Simulation summary

SevenNet-l3i5+D3(BJ) (machine-learned potential) gives Bi₂AgO₃F (space group No. 11) a shear modulus (VRH average) of 22.04 GPa, a polycrystalline Young's modulus (Hill) of 58.48 GPa, a Poisson's ratio (Hill) of 0.327, a v_L (polycrystal) of 3.157 km s⁻¹, a polycrystalline transverse sound velocity of 1.601 km s⁻¹ and an elastic-constant Debye temperature T_D of 210.5 K.
PET-OMAD-S (machine-learned potential) gives Ta2Nb7 (space group C2/m) a shear modulus (VRH average) of 21.90 GPa, a polycrystalline Young's modulus (Hill) of 62.71 GPa, a Poisson's ratio (Hill) of 0.432, a v_L (polycrystal) of 4.144 km s⁻¹, a polycrystalline transverse sound velocity of 1.436 km s⁻¹ and an elastic-constant Debye temperature T_D of 186.9 K.
PBEsol predicts that LaTeO4F (space group C2/m) has a shear modulus (VRH average) of 12.36 GPa, a polycrystalline Young's modulus (Hill) of 33.91 GPa, a Poisson's ratio (Hill) of 0.372, a v_L (polycrystal) of 3.665 km s⁻¹ and a polycrystalline transverse sound velocity of 1.655 km s⁻¹.
PET-OMAD-S (machine-learned potential) gives Hg₂Zn₂BeTe₅ (space group No. 6) a shear modulus (VRH average) of 17.90 GPa, a polycrystalline Young's modulus (Hill) of 47.60 GPa, a max. Γ phonon freq. (computed cell) of 463.3 cm-1, a mixing enthalpy with respect to R3m BeZn₄Te₅ and R3m BeHg₄Te₅ of 6.635 meV atom⁻¹, a Poisson's ratio (Hill) of 0.329 and a v_L (polycrystal) of 3.246 km s⁻¹.
PET-OMAD-S (machine-learned potential) gives Ti₇C₃N₄ (space group No. 166) a shear modulus (VRH average) of 177.3 GPa, a polycrystalline Young's modulus (Hill) of 433.7 GPa, an elastic constant C11 of 488.4 GPa, an elastic constant C12 of 136.6 GPa, an elastic constant C13 of 159.6 GPa and an elastic constant C33 of 460.4 GPa.
B3LYP predicts that Ga₂CuAgSe₄ (space group No. 82) has a shear modulus (VRH average) of 24.39 GPa, a polycrystalline Young's modulus (Hill) of 63.21 GPa, an elastic constant C11 of 72.74 GPa, an elastic constant C12 of 39.75 GPa, an elastic constant C13 of 41.79 GPa and an elastic constant C33 of 71.78 GPa.
PBEsol predicts that chalcopyrite CdSiP₂ has a shear modulus (VRH average) of 40.70 GPa, a polycrystalline Young's modulus (Hill) of 105.0 GPa, an elastic constant C11 of 124.4 GPa, an elastic constant C12 of 61.88 GPa, an elastic constant C13 of 67.09 GPa and an elastic constant C33 of 110.1 GPa.
PET-OMAD-S (machine-learned potential) predicts that MgSnPb₂TeS₃ (space group No. 2) has a shear modulus (VRH average) of 23.98 GPa, a polycrystalline Young's modulus (Hill) of 61.65 GPa, a max. Γ phonon freq. (computed cell) of 257.5 cm-1, a Poisson's ratio (Hill) of 0.285, a v_L (polycrystal) of 3.518 km s⁻¹ and a polycrystalline transverse sound velocity of 1.929 km s⁻¹.
MACE-MPA-0 (machine-learned potential) predicts that Sc2IrO6 (space group P42/mnm) has a shear modulus (VRH average) of 60.24 GPa, a polycrystalline Young's modulus (Hill) of 162.2 GPa, an elastic constant C11 of 210.1 GPa, an elastic constant C12 of 165.8 GPa, an elastic constant C13 of 129.8 GPa and an elastic constant C33 of 323.2 GPa.
SevenNet-l3i5 (machine-learned potential) gives AlGa₄N₂AsP₂ (space group No. 6) a shear modulus (VRH average) of 32.80 GPa, a polycrystalline Young's modulus (Hill) of 87.48 GPa, a max. Γ phonon freq. (computed cell) of 605.8 cm-1, a mixing enthalpy with respect to R3m Ga₄AlN₂P₃ and R3m Ga₄AlN₂As₃ of 4.810 meV atom⁻¹, a Poisson's ratio (Hill) of 0.334 and a theoretical Vickers hardness (H_v, empirical model) of 4.953 GPa.
MACE-MPA-0 (machine-learned potential) predicts that AlSr₂BaO (space group No. 123) has a shear modulus (VRH average) of 26.64 GPa, a polycrystalline Young's modulus (Hill) of 64.62 GPa, a max. Γ phonon freq. (computed cell) of 195.7 cm-1, a Poisson's ratio (Hill) of 0.213, a v_L (polycrystal) of 4.275 km s⁻¹ and a polycrystalline transverse sound velocity of 2.581 km s⁻¹.
PBEsol predicts that Ga₄RhLaGe₂ (space group No. 123) has a shear modulus (VRH average) of 30.30 GPa, a polycrystalline Young's modulus (Hill) of 82.12 GPa, an elastic constant C11 of 131.8 GPa, an elastic constant C12 of 75.47 GPa, an elastic constant C13 of 74.89 GPa and an elastic constant C33 of 136.2 GPa.
PET-OMAD-S (machine-learned potential) gives In₄CuPt₂ (space group No. 166) a shear modulus (VRH average) of 17.88 GPa, a polycrystalline Young's modulus (Hill) of 50.38 GPa, an elastic constant C11 of 102.7 GPa, an elastic constant C12 of 85.35 GPa, an elastic constant C13 of 78.51 GPa and an elastic constant C33 of 150.1 GPa.
EAM (force field) predicts that Al₁₂Co (space group No. 204) has a shear modulus (VRH average) of 22.06 GPa, a polycrystalline Young's modulus (Hill) of 59.55 GPa, an elastic constant C11 of 93.79 GPa, an elastic constant C12 of 52.28 GPa, an elastic constant C44 of 22.97 GPa and a Poisson's ratio (Hill) of 0.350.
MACE-MPA-0 (machine-learned potential) gives Mg4Ag3Sn (space group R-3m) a shear modulus (VRH average) of 12.96 GPa, a polycrystalline Young's modulus (Hill) of 35.79 GPa, an elastic constant C11 of 86.04 GPa, an elastic constant C12 of 38.52 GPa, an elastic constant C13 of 29.36 GPa and an elastic constant C33 of 84.49 GPa.
MACE-MPA-0 (machine-learned potential) gives VZr₂Si₂ (space group No. 127) a shear modulus (VRH average) of 78.65 GPa, a polycrystalline Young's modulus (Hill) of 199.3 GPa, an elastic constant C11 of 191.7 GPa, an elastic constant C12 of 126.3 GPa, an elastic constant C13 of 102.8 GPa and an elastic constant C33 of 239.1 GPa.
MACE-MPA-0+D3(BJ) (machine-learned potential) predicts that Ga₂GeS (space group No. 122) has a shear modulus (VRH average) of 23.62 GPa, a polycrystalline Young's modulus (Hill) of 63.17 GPa, an elastic constant C11 of 95.76 GPa, an elastic constant C12 of 56.15 GPa, an elastic constant C13 of 52.70 GPa and an elastic constant C33 of 74.50 GPa.
PET-MAD-S 1.6 (machine-learned potential) predicts that Ca3Sn (space group P63/mmc) has a shear modulus (VRH average) of 20.57 GPa, a polycrystalline Young's modulus (Hill) of 50.25 GPa, an elastic constant C11 of 52.13 GPa, an elastic constant C12 of 16.66 GPa, an elastic constant C13 of 16.36 GPa and an elastic constant C33 of 69.39 GPa.
SevenNet-0 (machine-learned potential) predicts that AuPd₇ (space group No. 225) has a shear modulus (VRH average) of 41.96 GPa, a polycrystalline Young's modulus (Hill) of 116.1 GPa, an elastic constant C11 of 192.8 GPa, an elastic constant C12 of 152.5 GPa, an elastic constant C44 of 68.25 GPa and a Poisson's ratio (Hill) of 0.383.
PET-MAD-S 1.6 (machine-learned potential) predicts that MgRa₂F₆ (space group No. 139) has a shear modulus (VRH average) of 24.88 GPa, a polycrystalline Young's modulus (Hill) of 65.37 GPa, an elastic constant C11 of 111.6 GPa, an elastic constant C12 of 29.32 GPa, an elastic constant C13 of 44.95 GPa and an elastic constant C33 of 70.85 GPa.
PET-OMat-S (machine-learned potential) predicts that Fe₆SiGe₂ (space group No. 189) has a shear modulus (VRH average) of 50.46 GPa, a polycrystalline Young's modulus (Hill) of 135.4 GPa, an elastic constant C11 of 224.3 GPa, an elastic constant C12 of 127.9 GPa, an elastic constant C13 of 108.9 GPa and an elastic constant C33 of 165.3 GPa.
MACE-MPA-0 (machine-learned potential) predicts that Pt₉TiZr₂ (space group No. 164) has a shear modulus (VRH average) of 99.18 GPa, a polycrystalline Young's modulus (Hill) of 261.6 GPa, a max. Γ phonon freq. (computed cell) of 215.9 cm-1, a mixing enthalpy with respect to Pm3̄m TiPt₃ and Pm3̄m ZrPt₃ of 9.768 meV atom⁻¹, a Poisson's ratio (Hill) of 0.319 and a v_L (polycrystal) of 4.688 km s⁻¹.
MACE-MPA-0 (machine-learned potential) gives In4Al2B2Sb7As (space group Imm2) a shear modulus (VRH average) of 15.96 GPa, a polycrystalline Young's modulus (Hill) of 43.10 GPa, a max. Γ phonon freq. (computed cell) of 403.8 cm-1, a mixing enthalpy with respect to Amm2 In₂AlBAs₄ and Amm2 In₂AlBSb₄ of 36.00 meV atom⁻¹, a Poisson's ratio (Hill) of 0.350 and a theoretical Vickers hardness (H_v, empirical model) of 2.409 GPa.
PET-MAD-S 1.6 (machine-learned potential) predicts that VW2GeSi5 (space group Fmm2) has a shear modulus (VRH average) of 161.6 GPa, a polycrystalline Young's modulus (Hill) of 376.1 GPa, a Poisson's ratio (Hill) of 0.163, a v_L (polycrystal) of 6.782 km s⁻¹, a polycrystalline transverse sound velocity of 4.302 km s⁻¹ and an elastic-constant Debye temperature T_D of 593.9 K.